Computed values

Crystal; System; Method; Remark; Result
low-density amorphous InGaZnO₄ (4.75 g/cm³); "O atom (bonded to 1 In and 2 Ga; 2.89 Å from the defect) at interstitial H (charge -1; as H on metal; nearest metals Ga at 1.6 Å, Ga at 2.0 Å, Ga at 2.8 Å, Zn at 3.3 Å and In at 3.4 Å)"; r2SCAN; "not checked against measurements; a learned potential made the glass; usually not the lowest form at this charge; without the cell's charged background, about 0.2 eV higher per unit of positive charge; with the core hole its sign may differ"; "initial-state O 1s binding-energy shift (relative to its element's mean in the defect-free film) 0.02 eV; initial-state O 1s binding-energy shift (relative to the same atom without the defect) -0.30 eV"
non-crystalline In-Ga oxide of metal composition In:Ga = 1:1; "Ga atom (bonded to 4 O; 3.69 Å from the defect) at an O vacancy (charge +2; the missing O was bonded to 4 In; nearest metals In at 2.1 Å, In at 2.2 Å, In at 2.5 Å, In at 2.7 Å and Ga at 3.7 Å)"; r2SCAN; "such values missed their lab check; a learned potential made the glass"; "quadrupole coupling C_Q of ⁷¹Ga 13.3 MHz; field-gradient asymmetry η 0.67"
reaction Rh(EtCp)* + O* → Rh* + cyclo[C(CH2CH3)(O)CHCHCHCH]* on Rh(111); -; optB88-vdW//rev-vdW-DF2; "the same calculation in rev-vdW-DF2 missed its lab check; the saddle is only one stage's, and another may be higher; a much lower path may exist; DFT didn't follow the whole path"; activation barrier from the separately adsorbed reactants 1.82 eV
amorphous indium gallium zinc oxide with an atomic ratio of In:Ga:Zn = 5:1:6; "O atom (bonded to 1 Ga and 2 Zn; 2.43 Å from the defect) at an O vacancy holding one H (charge -1; as H on metal; the missing O was bonded to 1 In, 1 Ga and 2 Zn; nearest metals Zn at 1.9 Å, Ga at 1.9 Å, In at 2.2 Å, Zn at 2.3 Å and Zn at 3.4 Å)"; LAK on r2SCAN geometries; "such values missed their lab check; a learned potential made the glass; it may ionize in a larger cell; metals trap two of the electrons, and in HSE06 such forms are almost never as stable as charge +1"; quadrupole coupling C_Q of ¹⁷O 3.65 MHz
diamond (carbon); Sc_C defect, net charge +1 e; r2SCAN; rough, as its electronic state depends on the k-points; "distance from Sc to C (the 2 nearest C) 1.84 Å; stretching force constant between Sc and C (the 2 nearest C) 25.0 eV/Å²; distance from Sc to C (the 3rd to 4th nearest C) 1.99 Å; stretching force constant between Sc and C (the 3rd to 4th nearest C) 19.6 eV/Å²"
the gas-phase dissociative ionization e⁻ + NbF2Cl2 → NbF2Cl⁺ + Cl + 2 e⁻; -; CCSD(T)//ωB97X-D3(BJ); not checked against measurements; thermochemical threshold energy at 0 K 12.39 eV
the gas-phase reaction AuMe3(PMe3) + NH3 → AuMe2(NH2)(PMe3) + CH4; -; ωB97M-V//PBE0-D3(BJ); "not checked against measurements; the barrier from the reactants' complex may be much higher"; "activation enthalpy at 298 K (one step, from separated reactants) 169.7 kJ/mol; Gibbs energy of activation at 298 K and 1 bar (one step, from separated reactants) 213 kJ/mol; Gibbs energy of activation at 500 K and 1 bar (one step, from separated reactants) 243 kJ/mol; Gibbs energy of activation at 700 K and 1 bar (one step, from separated reactants) 271 kJ/mol"
gaseous TiCl3(OPh)⁺; doublet, cation of: trichloro(phenoxo)titanium; ωB97X-D3(BJ); -; largest Cl-Ti-O angle 108 degrees
V_O with added N near the a-Al₂O₃/a-InGaZnO₄ interface; depth in a-Al₂O₃ = 2.0 Å, relative to interface 2; TASK; "one site in one model; shallow levels aren't counted; its depth differs with its charge"; "stable charge with the Fermi level at the VBM of amorphous InGaZnO4 2 e; stable charge with the Fermi level at the CBM of amorphous InGaZnO4 -1 e"
electron-induced heterolytic cleavage Ti(SiH₃)Cl₃ → Ti(SiH₃)Cl₂⁺ + Cl⁻ with isomerization of the cation in the gas phase; -; CCSD(T)//ωB97X-D3(BJ); "not checked against measurements; some of this molecule's thresholds have a large triples correction"; thermochemical threshold energy at 0 K 8.81 eV
non-crystalline In-Zn oxide of metal composition In:Zn = 1:3; "Zn atom (bonded to 5 O; 3.46 Å from the defect) at interstitial H (charge -1; as H on metal; nearest metals Zn at 1.7 Å, Zn at 1.8 Å, Zn at 2.5 Å, Zn at 2.6 Å and Zn at 3.0 Å)"; LAK on r2SCAN geometries; "such values missed their lab check; a learned potential made the glass; usually not the lowest form at this charge; includes a lasting rearrangement of the glass"; quadrupole coupling C_Q of ⁶⁷Zn 29.4 MHz
polar orthorhombic (Pca21) ZrO2 with S on 6.25% of the anion sites; stress-free, Zr32O60S4 cell, single domain, axis 1 the long one and 3 along the polarization as counted from fluorite; r2SCAN+rVV10; not checked against measurements; "piezoelectric constant e33 -1.74 C/m²; piezoelectric constant e31 -1.35 C/m²; piezoelectric constant e32 -2.29 C/m²; piezoelectric constant e15 -0.31 C/m²; piezoelectric constant e24 0.51 C/m²"
Cl-covered Si(001)-2×1; neutral Te atom on Si's site, 2.36 nm² cell; r2SCAN+rVV10; this method missed its lab check; "segregation energy from the ninth atomic layer to the second atomic layer (negative if favourable) -0.47 eV; segregation energy from the ninth atomic layer to the third atomic layer (between the dimer rows) (negative if favourable) -0.04 eV; segregation energy from the ninth atomic layer to the fourth atomic layer (between the dimer rows) (negative if favourable) -0.14 eV; segregation energy from the ninth atomic layer to the fourth atomic layer (under a dimer row) (negative if favourable) 0.02 eV; segregation energy from the ninth atomic layer to the sixth atomic layer (negative if favourable) 0.02 eV; segregation energy from the ninth atomic layer to the top atomic layer, with that site's Cl gone to the gas as ½ Cl2 (negative if favourable) 0.02 eV"
Ru interstitial in hydrogenated amorphous silicon carbonitride (a-SiCN:H, 39 at.% H); defect charge 0, energetically preferred site of each cell, arithmetic mean over cells; PBEsol on r2SCAN geometries; "not checked against measurements; the glass is a bond-switching model; the glass settled further in some cells"; "solution energy (against bulk Ru) 2.00 eV; solution energy (against a free Ru atom) -5.77 eV"
W substituting for one Pd atom at a depth of 1.9 Å in Pd(100); -; r2SCAN+rVV10 on rescaled rev-vdW-DF2 geometries; the same calculation in rev-vdW-DF2 missed its lab check on pure metals; "substitution energy (W taken from solid W, Pd returned to solid Pd) -1.57 eV; segregation energy (from the like site 3.9 Å deep, negative if this site is favored) -0.15 eV"
[Pb(SO₄)(H₂O)₃] dissolved in water; "seesaw, singlet, ligand bound by 1 sulfuryl O; ligand, in any protonation state: sulfate"; ωB97M-V/SMD//B3LYP-D4 with 12 explicit outer waters; -; total intrinsic atomic orbital charge on the outer waters -0.05 e
CH₃CN* → CH₃C* + N* on Ir(111); -; harmonic transition-state theory on optB88-vdW//rev-vdW-DF2; the same calculation in rev-vdW-DF2 missed its lab check on barriers; "log10 of the forward rate constant in s⁻¹ (200 °C) 3.5; log10 of the forward rate constant in s⁻¹ (300 °C) 5.3; log10 of the forward rate constant in s⁻¹ (400 °C) 6.5; log10 of the backward rate constant in s⁻¹ (300 °C, per site at unit coverages) -2.2; log10 of the reaction probability per collision from the gas (300 °C) -1.5"
single Ru adatom on W(110) with 0.25 ML Si substituted into the top layer; -; transition-state theory on PBEsol with r2SCAN+rVV10's prefactor; "not checked against measurements; the added element's arrangement is assumed"; "rate per path of hopping in the easiest direction (25 °C) 2.5e-07 s⁻¹; rate per path of hopping in the easiest direction (100 °C) 0.0017 s⁻¹; rate per path of hopping in the easiest direction (250 °C) 41 s⁻¹; rate per path of hopping in the easiest direction (400 °C) 11000 s⁻¹"
O_i defect in amorphous In-Ga-Zn oxide, cation ratio In:Ga:Zn = 3:2:1; at a site where it rests at charge 0 as a peroxide ion, with O bonded to In at 2.15 Å, Zn at 2.17 Å, In at 2.55 Å, and O bonded to Ga at 1.88 Å, Zn at 2.19 Å, Fermi level at the conduction band minimum, against ½O2; r2SCAN; "a learned potential made the glass; not checked against measurements, and a related check on crystals missed; a single hole may be bound too weakly; one site in one model"; formation energy (charge -1) 0.19 eV
unsupported (101) nanosheet comprising 5 cationic layers of t-HfO₂ (P42/nmc); indexed with a = 3.6 Å, b = 3.6 Å, c = 5.2 Å, coverage of 3 HCl per 45 Å² on each surface; r2SCAN+rVV10; "not checked against measurements; it may have no barrier to the lower form; some molecules are loosely bound and turn easily; sensitive to the arrangement of H; only metastable; the k-mesh can miss a band edge"; electron affinity (from the bulk band edge, mean of both faces) 3.34 eV
HF-induced Si–H bond breaking in the silicon model cluster Si(SiH₃)(OH)₂–H in water; microsolvated by 3 extra waters, 1 mol/L etchant, associative route; ωB97M-V/SMD//B3LYP-D4; "this method missed its lab check; the change with temperature is unreliable"; "Gibbs energy barrier at 80 °C (largest rise from the reactants or any minimum reached first) 74.7 kJ/mol; log10 of the Eyring rate per bond in s⁻¹ (80 °C, 1 mol/L of etchant) 1.8"
protolytic elimination of HCl from RuCl₄ + CH₃OH to form Ru(CH₃O)Cl₃ in the gas phase; -; PW6B95-D3(BJ)//ωB97X-D3(BJ); "the same calculation in ωB97M-V missed its lab check on transition metals' reaction enthalpies; a ground state's spin is unsure"; reaction enthalpy at 298 K 25.1 kJ/mol
splitting of surface-bound AlH₂(N(CH₃)₃) into surface-bound AlH₂ and N(CH₃)₃ fragments on the (0001) face of ruthenium; -; optB88-vdW//rev-vdW-DF2; this method puts whole depositions too far uphill; reaction energy (each species adsorbed separately) 0.51 eV
Σ3 (110) twist grain boundary in fluorite CoSi2; -; RPBE; "not checked against measurements; may include another fault beside the boundary; a lower structure may exist"; work of separation 2.46 J/m²